Computed values

HfZrMoZn (110) (space group F4̄3m, no. 216), 9.3 Å thick film
functional: HSE06 hybrid DFT
work function: 4.17 eV

MoNi2, (001) film, about 8 Å thick ({0001} on the underlying hexagonal axes)
functional: r2SCAN meta-GGA
work function: 5.00 eV

MgZrZn₂ (110) (space group P4/mmm, no. 123), 10.9 Å thick film
functional: GGA-PBEsol
work function: 3.87 eV

BaAu2AgGa (space group I-4m2), (100) surface, 8.9 Å film
functional: r2SCAN meta-GGA
work function: 3.43 eV

Pd7Au5 (space group C2/m), (100) surface, 6.4 Å film
functional: r2SCAN meta-GGA
work function: 5.22 eV

CrAu₈ (100) (space group I4/mmm, no. 139), 8.6 Å thick film
functional: GGA-PBEsol
work function: 5.08 eV

CaFe₂Si₂ (101) (space group I4/mmm, no. 139), 3.6 Å thick film
functional: r2SCAN meta-GGA
work function: 4.88 eV

Ta₂VO₆ (112̄0) (space group P3̄1m, no. 162), 7.7 Å thick film
functional: GGA-PBEsol
work function: 4.40 eV

Ca4Al2N (space group I41/amd), (110) surface, 6.8 Å film
functional: DFT-LDA
work function: 2.65 eV

Mg2Zr2Ti (space group I4/mmm), (110) surface, 8.5 Å film
functional: DFT-LDA
work function: 3.80 eV

Nb₂Co₇ (001) (space group C2/m, no. 12), 11.7 Å thick film
functional: r2SCAN meta-GGA
remark: doubtful
work function: 4.72 eV

V₅Ru₆Zn (010) (space group Cmmm, no. 65), 12.6 Å thick film
functional: GGA-PBEsol
work function: 4.95 eV

YScGa (100) (space group P4/nmm, no. 129), 8.5 Å thick film
functional: GGA-PBEsol
work function: 3.02 eV

Ca₅Pt₂ (001) (space group C2/c, no. 15), 7.5 Å thick film
functional: r2SCAN meta-GGA
work function: 2.81 eV

WMoS3Se, Br substituting for Se in a sheet, 1 in 6
functional: HSE06 hybrid DFT
remark: doubtful
work function: 4.01 eV

CaLaIrCu (space group Amm2), (110) surface, 8.6 Å film
functional: HSE06 hybrid DFT
work function: 3.03 eV

Nb₂V₂C₃ (001) (space group C2/m, no. 12), 14.9 Å thick film
functional: vdW-DF2
work function: 4.24 eV

MgPtAs (110) (space group F4̄3m, no. 216), 6.4 Å thick film
functional: r2SCAN meta-GGA
work function: 4.35 eV

BaVNiP₂ (100) (space group I4̄m2, no. 119), 7.7 Å thick film
functional: GGA-PBEsol
work function: 3.75 eV

Sc₂Zn₂Sn, film with its surfaces parallel to the (100) planes, thickness ≈ 10 Å, indices referred to the ordered cell, Y substituted for the outermost Sc
functional: GGA-PBEsol
work function: 3.29 eV

LaRhGa₃ (100) (space group I4mm, no. 107), 8.6 Å thick film
functional: HISS
work function: 3.98 eV

Au₃Ga₂Al (001) (space group Pmmn, no. 59), 5.2 Å thick film
functional: HSE06 hybrid DFT
remark: doubtful
work function: 4.44 eV

PdAgS₄ (010) (space group P2/c, no. 13), 7.7 Å thick film
functional: HISS
work function: 5.81 eV

Pd8AuIn2 (space group C2/m), (100) surface, 13.4 Å film
functional: HISS
work function: 4.40 eV

Sc₃Mo₄ (001) (space group I4/mmm, no. 139), 12.6 Å thick film
functional: GGA-PBEsol
work function: 3.09 eV

AgCuSn (110) (space group F4̄3m, no. 216), 8.6 Å thick film
functional: r2SCAN meta-GGA
remark: doubtful
work function: 4.43 eV

BaCa₂Mg₂In₂ (112̄0) (space group R3̄m, no. 166), 5.1 Å thick film
functional: GGA-PBEsol
work function: 3.15 eV

FeAu₄ (101) (space group I4/mmm, no. 139), 8.4 Å thick film
functional: GGA-PBEsol
work function: 5.07 eV

ScPtSn (110) (space group F4̄3m, no. 216), 11.2 Å thick film
functional: PBEsol+SOC
work function: 3.98 eV

CeY₃S₆ (010) (space group P2₁/m, no. 11), 7.8 Å thick film
functional: GGA-PBEsol
work function: 3.88 eV

MgHf₂Zr (110) (space group P4mm, no. 99), 10.9 Å thick film
functional: HSE06 hybrid DFT
work function: 3.80 eV

PdNb₂Te₆, point defect Mo_Nb in a sheet, 1 in every 6 substituted
functional: r2SCAN meta-GGA
work function: 4.68 eV